Crystal  Case  Theory  Remark  Result
a-In–Ga–Zn–O with cation ratio In:Ga:Zn = 1:2:1  O atom (neighbours Zn at 2.05 Å (which has 4 O), Zn at 2.07 Å (4 O), In at 2.15 Å (4 O), In at 2.17 Å (5 O); 2.92 Å from the defect) at an O vacancy (charge +1; the missing O was bonded to 3 In and 1 Ga; nearest metals In at 2.4 Å, In at 2.4 Å, In at 2.6 Å, Ga at 2.9 Å and Zn at 3.1 Å)  LAK on r2SCAN geometries  a learned potential made the glass; it may ionize in a larger cell; this form is never the stable one in HSE06  l = 0 component of the spin population in the atom's PAW augmentation sphere 0.011 electrons; p-orbital spin population in the atom's PAW sphere 0.075 electrons
amorphous InGaZnO4  In atom (neighbours O at 2.07, 2.16, 2.21 and 2.21 Å; nearest metal In at 3.08 Å; 1.99 Å from the defect) with the most spin in its sphere at an O vacancy (charge +1; the missing O was bonded to 3 In and 1 Ga; nearest metals In at 2.0 Å, In at 2.1 Å, In at 2.4 Å, Ga at 2.4 Å and Ga at 2.9 Å)  HSE06 on r2SCAN geometries  a learned potential made the glass; this form is never the stable one in HSE06  l = 0 component of the spin population in the atom's PAW augmentation sphere 0.163 electrons; p-orbital spin population in the atom's PAW sphere 0.093 electrons; d-projected spin population within the atomic PAW sphere 0.007 electrons
amorphous In-Ga-Zn oxide (In:Ga:Zn = 1:3:2)  Zn atom (neighbours O at 1.92, 1.94, 1.95 and 2.08 Å; nearest metal Zn at 2.80 Å; 2.45 Å from the defect) at interstitial H (charge 0; as H on metal; nearest metals Zn at 1.9 Å, Zn at 2.5 Å, Ga at 2.5 Å, Zn at 2.7 Å and Ga at 3.0 Å)  LAK on r2SCAN geometries  a learned potential made the glass; the structure isn't a minimum in HSE06; this form is never the stable one in HSE06  l = 0 component of the spin population in the atom's PAW augmentation sphere -0.003 electrons; p-orbital spin population in the atom's PAW sphere -0.003 electrons; d-projected spin population within the atomic PAW sphere 0.003 electrons
a-In–Ga–Zn–O with cation ratio In:Ga:Zn = 1:1:4  Zn atom (neighbours O at 1.93, 1.95 and 1.95 Å; nearest metal Zn at 2.85 Å; 1.87 Å from the defect) at an O vacancy (charge +1; the missing O was bonded to 4 Zn; nearest metals Zn at 1.9 Å, Zn at 1.9 Å, Zn at 2.7 Å, Zn at 2.7 Å and Zn at 3.4 Å)  r2SCAN meta-GGA  a learned potential made the glass; it may ionize in a larger cell; this form is never the stable one in HSE06  l = 0 component of the spin population in the atom's PAW augmentation sphere 0.024 electrons; p-orbital spin population in the atom's PAW sphere 0.032 electrons; d-projected spin population within the atomic PAW sphere 0.017 electrons
indium zinc oxide (amorphous, 1 In per 1 Zn)  In atom (neighbours O at 2.10, 2.11, 2.13, 2.32 and 2.53 Å; nearest metal Zn at 3.10 Å; 2.11 Å from the defect) at an O vacancy (charge +1; the missing O was bonded to 1 In and 2 Zn; nearest metals Zn at 1.7 Å, Zn at 1.9 Å, In at 2.1 Å, Zn at 3.4 Å and Zn at 3.5 Å)  HSE06 on r2SCAN geometries  a learned potential made the glass; this form is never the stable one in HSE06  l = 0 component of the spin population in the atom's PAW augmentation sphere 0.015 electrons; p-orbital spin population in the atom's PAW sphere 0.023 electrons; d-projected spin population within the atomic PAW sphere 0.008 electrons
amorphous In-Ga oxide (In:Ga = 1:5)  O atom (neighbours Ga at 1.78 Å (which has 3 O), In at 2.09 Å (6 O), In at 2.19 Å (6 O); 3.19 Å from the defect) at an O vacancy holding one H (charge 0; as H on metal; the missing O was bonded to 1 In and 2 Ga; nearest metals In at 1.9 Å, Ga at 2.0 Å, Ga at 2.3 Å, Ga at 3.2 Å and Ga at 3.6 Å)  LAK on r2SCAN geometries  a learned potential made the glass; this form is never the stable one in HSE06  l = 0 component of the spin population in the atom's PAW augmentation sphere 0.002 electrons; p-orbital spin population in the atom's PAW sphere 0.046 electrons
indium gallium oxide (amorphous, 1 In per 2 Ga)  Ga atom (neighbours O at 1.85, 1.86, 1.87 and 1.87 Å; nearest metal Ga at 3.03 Å; 3.97 Å from the defect) at an O vacancy (charge +1; the missing O was bonded to 4 Ga; nearest metals Ga at 1.9 Å, Ga at 2.3 Å, Ga at 2.3 Å, Ga at 2.4 Å and Ga at 3.2 Å)  LAK on r2SCAN geometries  a learned potential made the glass; this form is never the stable one in HSE06  l = 0 component of the spin population in the atom's PAW augmentation sphere 0.002 electrons; p-orbital spin population in the atom's PAW sphere 0.003 electrons; d-projected spin population within the atomic PAW sphere 0.001 electrons
a-In–Ga–Zn–O with cation ratio In:Ga:Zn = 2:3:1  O atom (neighbours Ga at 1.84 Å (which has 4 O), In at 2.12 Å (4 O), In at 2.24 Å (6 O); 3.26 Å from the defect) at an O vacancy (charge +1; the missing O was bonded to 2 In and 1 Ga; nearest metals In at 1.7 Å, Ga at 1.8 Å, In at 2.5 Å, Ga at 2.9 Å and Zn at 3.0 Å)  HSE06 on r2SCAN geometries  a learned potential made the glass; this form is never the stable one in HSE06  l = 0 component of the spin population in the atom's PAW augmentation sphere 0.006 electrons; p-orbital spin population in the atom's PAW sphere 0.075 electrons
a-In–Ga–Zn–O with cation ratio In:Ga:Zn = 4:2:3  In atom (neighbours O at 2.10, 2.11, 2.16, 2.16 and 2.20 Å; nearest metal In at 3.02 Å; 2.45 Å from the defect) at an O vacancy (charge +1; the missing O was bonded to 3 In and 1 Zn; nearest metals Zn at 2.0 Å, In at 2.1 Å, In at 2.5 Å, In at 3.0 Å and Zn at 3.6 Å)  r2SCAN meta-GGA  a learned potential made the glass; it may ionize in a larger cell; this form is never the stable one in HSE06  l = 0 component of the spin population in the atom's PAW augmentation sphere 0.006 electrons; p-orbital spin population in the atom's PAW sphere 0.003 electrons; d-projected spin population within the atomic PAW sphere 0.002 electrons
indium gallium oxide (amorphous, 2 In per 1 Ga)  Ga atom (neighbours O at 1.83, 1.85 and 1.88 Å; H at 1.60 Å; nearest metal Ga at 3.10 Å; 1.6 Å from the defect) at an O vacancy holding one H (charge 0; as H on metal; the missing O was bonded to 2 In and 2 Ga; nearest metals Ga at 1.9 Å, Ga at 2.1 Å, In at 2.2 Å, In at 2.6 Å and Ga at 3.4 Å)  LAK on r2SCAN geometries  a learned potential made the glass; it may ionize in a larger cell; this form is never the stable one in HSE06  l = 0 component of the spin population in the atom's PAW augmentation sphere 0.020 electrons; p-orbital spin population in the atom's PAW sphere 0.025 electrons; d-projected spin population within the atomic PAW sphere 0.002 electrons
amorphous-phase Ga2O3  Ga atom (neighbours O at 1.82, 1.83, 1.85 and 1.85 Å; nearest metal Ga at 2.96 Å; 2.15 Å from the defect) at an O vacancy holding one H (charge 0; as H on metal; the missing O was bonded to 3 Ga; nearest metals Ga at 2.2 Å, Ga at 2.4 Å, Ga at 2.6 Å, Ga at 3.1 Å and Ga at 3.3 Å)  LAK on r2SCAN geometries  a learned potential made the glass; this form is never the stable one in HSE06  l = 0 component of the spin population in the atom's PAW augmentation sphere -0.001 electrons; p-orbital spin population in the atom's PAW sphere -0.002 electrons; d-projected spin population within the atomic PAW sphere 0.000 electrons
a-In–Ga–Zn–O with cation ratio In:Ga:Zn = 1:1:2  H atom (neighbours Ga at 1.66 Å (which has 3 O), Zn at 1.70 Å (3 O); nearest O at 2.67 and 2.81 Å) at an O vacancy holding one H (charge 0; as H on metal; the missing O was bonded to 1 Ga and 2 Zn; nearest metals Ga at 1.8 Å, Zn at 2.1 Å, Zn at 2.7 Å, Zn at 2.8 Å and Zn at 3.7 Å)  r2SCAN meta-GGA  a learned potential made the glass; it may ionize in a larger cell; this form is never the stable one in HSE06  l = 0 component of the spin population in the atom's PAW augmentation sphere 0.004 electrons